First-principles data

Compound & Case & Theory & Remark & Result \\
\hline
ZnO(0001)/YCo3 interface & - & r2SCAN with HSE06 band edges & this method failed its lab check & electron barrier -0.83 eV; hole barrier 3.33 eV \\
β-Ga2O3(001)/La3Se4 interface & - & r2SCAN with HSE06 band edges & this method failed its lab check & electron barrier -0.33 eV; hole barrier 4.52 eV \\
tetragonal TiAl3(001)/rhombohedral YOF(0001) stack & - & r2SCAN+rVV10 with HSE06 band edges & this method failed a lab check: a barrier's change between two metals on one substrate & electron barrier 1.92 eV; hole barrier 4.74 eV \\
Sc2Pt on SiGe(001) & - & r2SCAN with HSE06 band edges & this method failed its lab check & electron barrier 0.28 eV; hole barrier 0.75 eV \\
SiGe(110)/WIr3 interface & - & r2SCAN with HSE06 band edges & this method failed its lab check & electron barrier 0.78 eV; hole barrier 0.25 eV \\
cubic ScRh3(100)/trigonal La2O3(0001) stack & - & r2SCAN+rVV10 with HSE06 band edges & this method failed a lab check: a barrier's change between two metals on one substrate & electron barrier 1.54 eV; hole barrier 3.74 eV \\
Sb2O3(100) (valentinite type)/Au(111) interface & - & r2SCAN+rVV10 with HSE06 band edges & - & electron barrier 1.33 eV \\
Ge(110)/IrGa interface & - & r2SCAN with HSE06 band edges & this method failed its lab check & electron barrier 0.70 eV; hole barrier -0.04 eV \\
C2/m TaSb2(10-1) on Pnma SrIn2O4(100) & - & r2SCAN+rVV10 with HSE06 band edges & this method failed a lab check: a barrier's change between two metals on one substrate & electron barrier 0.93 eV; hole barrier 2.56 eV \\
ScB2 on Si(111) & - & r2SCAN with HSE06 band edges & this method failed its lab check & electron barrier 0.23 eV; hole barrier 0.89 eV \\
Si(111)/Er3Si5 interface, with O segregation & - & r2SCAN with HSE06 band edges & this method failed its lab check; 4f levels left out & electron barrier 0.12 eV; hole barrier 1.00 eV \\
Ga in place of Ge or Si at the interface of NiSi0.5Ge0.5(010) on Si0.5Ge0.5(001) & 1.62×10¹⁴ per cm² & DFT-HSE06 & an idealized interface; the same calculation in r2SCAN failed its lab check & electron barrier 0.76 eV; hole barrier 0.16 eV \\
tetragonal BaNb4O6(001)/cubic LiF(100) stack & - & r2SCAN+rVV10 with HSE06 band edges & this method failed a lab check: a barrier's change between two metals on one substrate & electron barrier 5.15 eV; hole barrier 6.70 eV \\
SiGe(110)/Cr3Si interface & - & r2SCAN with HSE06 band edges & - & electron barrier 0.44 eV; hole barrier 0.59 eV \\
hexagonal ZrB2(10-11)/orthorhombic Si2N2O(010) stack & - & r2SCAN+rVV10 with HSE06 band edges & this method failed a lab check: a barrier's change between two metals on one substrate & electron barrier 3.35 eV; hole barrier 3.30 eV \\
amorphous Hf0.9Ga0.1O1.42N0.35 on 4H-SiC & - & r2SCAN with hybrid band edges & a learned potential made the glass; this method failed a lab check: barrier for electrons & electron barrier 0.54 eV \\
monolayer PdS2 on Ti3C2Cl2 & - & r2SCAN+rVV10 with HSE06 band edges & this method failed a lab check: a barrier's change between two contacts, against spectra & electron barrier 0.624 eV; hole barrier 1.613 eV \\
P4/mmm CoPt(001) on I41/amd TiO2(112) & - & r2SCAN+rVV10 with HSE06 band edges & this method failed a lab check: a barrier's change between two metals on one substrate & electron barrier 0.36 eV; hole barrier 3.23 eV \\
a-Ti0.8Zr0.2O2/GaN stack & - & r2SCAN with hybrid band edges & a learned potential made the glass; this method failed a lab check: barrier for electrons & electron barrier 0.762 eV \\
a-Nb0.6La0.4O2.1/GaN stack & - & r2SCAN with hybrid band edges & a learned potential made the glass; this method failed a lab check: barrier for electrons & electron barrier 1.191 eV \\
cubic ScAl3(110)/orthorhombic NaAlF4(010) stack & - & r2SCAN+rVV10 with HSE06 band edges & this method failed a lab check: a barrier's change between two metals on one substrate & electron barrier 1.75 eV; hole barrier 7.55 eV \\
WIr on α-Ga2O3(0001) & - & r2SCAN with HSE06 band edges & this method failed its lab check & electron barrier 0.68 eV; hole barrier 3.95 eV \\
ZrOs on AlN(000-1) & - & r2SCAN with HSE06 band edges & this method failed its lab check & electron barrier 2.64 eV; hole barrier 2.97 eV \\
ZrGe2 on 6H-SiC(000-1) & - & r2SCAN with HSE06 band edges & this method failed its lab check & electron barrier 1.37 eV; hole barrier 1.53 eV \\
Ni3Ge on β-Ga2O3(100) & - & r2SCAN with HSE06 band edges & this method failed its lab check & electron barrier 0.62 eV; hole barrier 3.56 eV \\
Pm-3m LaSn3(110) on Imma Zn2SnO4(010) [spinel (110)] & - & r2SCAN+rVV10 with HSE06 band edges & this method failed a lab check: a barrier's change between two metals on one substrate & electron barrier 0.14 eV; hole barrier 2.68 eV \\
cubic TbTe(100)/cubic Y3Al5O12(100) stack & - & r2SCAN+rVV10 with HSE06 band edges & this method failed a lab check: a barrier's change between two metals on one substrate; 4f levels left out & electron barrier 1.39 eV; hole barrier 4.86 eV \\
cubic Ca(111)/trigonal Li2CeN2(0001) stack & - & r2SCAN+rVV10 with HSE06 band edges & this method failed a lab check: a barrier's change between two metals on one substrate & electron barrier 1.39 eV; hole barrier 1.29 eV \\
monolayer ZrS2 on In(001) & - & r2SCAN+rVV10 with HSE06 band edges & this method failed a lab check: a barrier's change between two contacts, against spectra & electron barrier 0.315 eV; hole barrier 1.671 eV \\
cubic Pd(110)/orthorhombic Tl2BeF4(001) stack & - & r2SCAN+rVV10 with HSE06 band edges & this method failed a lab check: a barrier's change between two metals on one substrate & electron barrier 2.75 eV; hole barrier 2.32 eV \\
a-Pr0.8Be0.2O0.85N0.37/GaN stack & - & r2SCAN with hybrid band edges & a learned potential made the glass; this method failed a lab check: barrier for electrons; 4f levels left out & electron barrier 0.667 eV \\
TiSi2(021) [Cmcm]/cubic Gd2O3(110) stack & - & r2SCAN+rVV10 with HSE06 band edges & this method failed a lab check: a barrier's change between two metals on one substrate; 4f levels left out & electron barrier 1.36 eV; hole barrier 4.03 eV \\